Calculated properties

With PBE, we obtain for TiMo₂(110) (I4/mmm) a surface energy of 2.44 J/m².
Calculations on LiBC (P6₃/mmc) with r2SCAN+rVV10 yield a density of 2.18 g/cm³ and a cohesive energy of 5.66 eV/atom.